Calculated properties

* Sc3ZrGe2C2 in P3m1, Hf substituting for Sc (site 1 of 3), 1 in 12: PBEsol substitution energy -0.51 eV
* Nb3VN4 in P3m1: PET-OMAD-S (machine-learned potential) volume 12.2 Å³/atom
* VIn31 in I4/mmm: r2SCAN density of states within about 0.4 eV of the Fermi level 0.450 states/eV per atom, spin polarisation near the Fermi level 7.36 %, largest spin moment on one atom 3.163 μB
* tantalum(V) oxide in Cmmm, Ir_Ta, 1/8 substitution: HSE06 (remark: doubtful: it includes the strain energy of another functional's geometry) substitution energy 9.14 eV
* MgIrZn in C2/m, Zn_Mg (q = 0), supercell size: 36 atoms: HSEsol density of states within about 0.4 eV of the Fermi level 0.400 states/eV per atom
* HfRuSi in Pnma, (1 0 0) face, 15.9 Å thin film: WC density of states within about 0.2 eV of the Fermi level 0.609 states/eV per atom
* Au8In in C2/m, (1 0 0) face, 17.2 Å thin film: LDA (remark: doubtful: it includes the strain energy of another functional's geometry) surface energy 1.64 J/m2
* Mg4Pd5Bi4 in R3m, In substituting for Mg (13-fold site), 25% In: HSE06 density of states within about 0.4 eV of the Fermi level 0.279 states/eV per atom